HSE06 predicts that Cu substituting for Si in Sr2Ir2GaSi (P4mm) (1 in 4) has a density of states within about 0.4 eV of the Fermi energy of 0.314 states/eV per atom.
vdW-DF2 gives orthorhombic IrAgPtNiAl$_4$ (Amm2) a density of states within about 0.4 eV of the Fermi energy of 0.332 states/eV per atom.
r2SCAN-L predicts that Au4Ag (I4/m) has a density of states within about 0.4 eV of the Fermi energy of 0.268 states/eV per atom.
mTASK predicts that a neutral barium vacancy (V$_\text{Ba}$) in orthorhombic BaMg$_5$Ga$_2$ (Immm) (32-atom simulation cell) has a density of states within about 0.4 eV of the Fermi energy of 0.362 states/eV per atom.
HSE06 predicts that nickel incorporated on the gold sublattice (Ni$_\text{Au}$) in tetragonal Ti$_2$VAu (P4/mmm) (substitution level 1/8) has a density of states within about 0.4 eV of the Fermi energy of 0.803 states/eV per atom.
AM05 gives rhombohedral Hf$_6$ZrCN$_6$ (R3m) a density of states within about 0.4 eV of the Fermi energy of 0.288 states/eV per atom.
r2SCAN+SOC gives arsenic incorporated on the sulfur sublattice (As$_\text{S}$) (site 1 of 3) in trigonal Ti$_3$InS$_6$ (P$\bar{3}$m1) (substitution level 1/18) a density of states within about 0.4 eV of the Fermi energy of 0.333 states/eV per atom.
PBEsol gives tetragonal Zr$_4$TaNb$_4$V$_3$N$_4$ (I4mm) a density of states within about 0.4 eV of the Fermi energy of 0.785 states/eV per atom and a mixing enthalpy with respect to P4mm ZrTaNbN and P4mm ZrNbVN of -1.443 meV/atom.
LDA gives neutral platinum on the tantalum site (Pt$_\text{Ta}$) in trigonal TaPtS$_2$Se$_2$ (P3m1) (24-atom simulation cell) a density of states within about 0.4 eV of the Fermi energy of 0.297 states/eV per atom.
BEEF-vdW predicts that tetragonal La$_2$AuZn$_4$Al$_3$ (P$\bar{4}$m2) has a density of states within about 0.4 eV of the Fermi energy of 0.495 states/eV per atom.
mBEEF gives orthorhombic NbTe$_5$ (Cmcm) a density of states within about 0.4 eV of the Fermi energy of 0.438 states/eV per atom.
r²SCAN gives the point defect Ni$_{\mathrm{Fe}}$ in Fe$_{2}$UB$_{6}$ (Immm) (doped with 25% nickel) a density of states within about 0.4 eV of the Fermi energy of 0.503 states/eV per atom, a DOS spin polarization near E$_F$ of 27.76 %, a total magnetic moment per cell of 5.559 Bohr magnetons and a maximum spin magnetic moment on a single atom of 1.751 Bohr magnetons.
PBEsol gives magnesium incorporated on the zinc sublattice (Mg$_\text{Zn}$) in tetragonal CrRu$_2$Zn (P4/mmm) (12.5% Mg substitution) a density of states within about 0.4 eV of the Fermi energy of 0.869 states/eV per atom, a DOS spin polarization near E$_F$ of 10.59 % and a maximum spin magnetic moment on a single atom of 0.387 Bohr magnetons.
PBEsol predicts that monoclinic pentacopper silicide (Cm) has a density of states within about 0.4 eV of the Fermi energy of 0.299 states/eV per atom.
r²SCAN predicts that manganese incorporated on the ruthenium sublattice (Mn$_\text{Ru}$) (site 6 of 6) in trigonal Ru$_3$IrCo$_3$ (P3m1) (16.7% Mn substitution) has a density of states within about 0.4 eV of the Fermi energy of 0.921 states/eV per atom, a DOS spin polarization near E$_F$ of -12.89 %, a total magnetic moment per cell of 13.26 Bohr magnetons and a maximum spin magnetic moment on a single atom of 3.039 Bohr magnetons.
OFR2 predicts that orthorhombic In$_2$FeRuGa$_2$ (Amm2) has a density of states within about 0.4 eV of the Fermi energy of 0.652 states/eV per atom, a DOS spin polarization near E$_F$ of -5.57 % and a maximum spin magnetic moment on a single atom of 1.670 Bohr magnetons.
HSE12s gives triclinic La$_6$As$_3$TeSe$_2$ (P$\bar{1}$) a density of states within about 0.4 eV of the Fermi energy of 0.331 states/eV per atom.
HSE06 predicts that Ti3Pt2Zn (Pmma) has a density of states within about 0.4 eV of the Fermi energy of 0.385 states/eV per atom, a DOS spin polarization near E$_F$ of 18.32 % and a maximum spin magnetic moment on a single atom of 0.710 Bohr magnetons.
BLYP predicts that a neutral Cr vacancy in MnCr2TeO8 (Cmmm) (24-atom cell) (remark: not the ground state) has a density of states within about 0.4 eV of the Fermi energy of 0.380 states/eV per atom, a DOS spin polarization near E$_F$ of 29.57 %, a total magnetic moment per cell of 10.81 Bohr magnetons and a maximum spin magnetic moment on a single atom of 2.589 Bohr magnetons.
r2SCAN+SOC predicts that a neutral Nb vacancy in NbW (P4/nmm) (32-atom cell) has a density of states within about 0.4 eV of the Fermi energy of 0.711 states/eV per atom.
PBEsol predicts that a neutral molybdenum vacancy (Vac$_\text{Mo}$) in rhombohedral V$_2$Mo$_2$Al$_3$ (R$\bar{3}$m) (28-atom simulation cell) has a density of states within about 0.4 eV of the Fermi energy of 0.642 states/eV per atom.
PBEsol gives neutral interstitial hydrogen (H$_\text{i}$) in tetragonal Y$_3$Pt$_{12}$Ga (P4/mmm) (32-atom simulation cell) a density of states within about 0.4 eV of the Fermi energy of 0.553 states/eV per atom.
WC gives Sr substituting for Ca (3-fold site) in Ca5Au2 (P-1) (1 in 20) a density of states within about 0.4 eV of the Fermi energy of 0.815 states/eV per atom.
SCAN+rVV10 predicts that gold incorporated on the platinum sublattice (Au$_\text{Pt}$) (site 2 of 3) in tetragonal V$_4$MoPt$_5$ (P4/mmm) (20% Au substitution) has a density of states within about 0.4 eV of the Fermi energy of 0.699 states/eV per atom.
rev-vdW-DF2 predicts that a neutral S vacancy (site 6 of 6) in HfSnS3Te (Cm) (24-atom cell) has a density of states within about 0.4 eV of the Fermi energy of 0.331 states/eV per atom.
r2SCAN-L gives tetragonal La$_2$Pd$_4$NiSb$_3$ (P$\bar{4}$m2) a density of states within about 0.4 eV of the Fermi energy of 0.791 states/eV per atom.
LDA gives WPt6Zn (P4/mmm) a density of states within about 0.4 eV of the Fermi energy of 0.591 states/eV per atom.
AM05 gives a neutral In-on-Sr antisite in Sr2In (I4/mmm) (27-atom cell) a density of states within about 0.4 eV of the Fermi energy of 0.743 states/eV per atom.
PBEsol predicts that Ga substituting for Zn in Ca2MgZnBi4 (C2) (1 in 4) has a density of states within about 0.4 eV of the Fermi energy of 0.261 states/eV per atom.
TM predicts that cubic AuSnSb (P2$_1$3) has a density of states within about 0.4 eV of the Fermi energy of 0.425 states/eV per atom.
vdW-DF3-opt1 gives a neutral rhodium vacancy (V$_\text{Rh}$) (next to 3 Cu and 9 Rh) in hexagonal Rh$_3$Cu (P$\bar{6}$m2) (36-atom simulation cell) (remark: doubtful: the average over energy may be far from the value at the Fermi level itself, and can even change the other way) a density of states within about 0.4 eV of the Fermi energy of 1.466 states/eV per atom.
HSE03 gives In substituting for Al in cubic Laves phase LaAl2 (Fd-3m) (1 in 16) a density of states within about 0.4 eV of the Fermi energy of 0.498 states/eV per atom.